KZr(HPO4)(PO4) [P2/c], interstitial K, in the growth that favours it most by r2SCAN with HSE06 band edges (remark: further charges may be stable) -> formation energy with Fermi level at valence band top (charge +1) -2.36 eV, formation energy with Fermi level at valence band top (charge 0) 2.44 eV
SrIn₂S₄ (strontium thioindate) [Fddd], strontium antisite on the indium site (Sr_In), Wyck. 32h, x/a = 0.09, y/b = 0, z/c = 0.95, allowed chemical potentials that minimize the defect's E_f by r2SCAN+rVV10 with HSE06 band edges (remark: further charges may be stable) -> formation energy with Fermi level at valence band top (charge +3) 0.59 eV, formation energy with Fermi level at valence band top (charge 0) 2.03 eV, formation energy with Fermi level at valence band top (charge -1) 3.05 eV
anatase TiO2 [I41/amd], interstitial Ar, in the growth that favours it most by r2SCAN with HSE06 band edges -> formation energy with Fermi level at valence band top (charge +1) 4.50 eV, formation energy with Fermi level at valence band top (charge 0) 5.85 eV
BeSiAsP [Cc], Si vacancy, in the growth that favours it most by r2SCAN with HSE06 band edges (remark: further charges may be stable) -> formation energy with Fermi level at valence band top (charge -4) 9.96 eV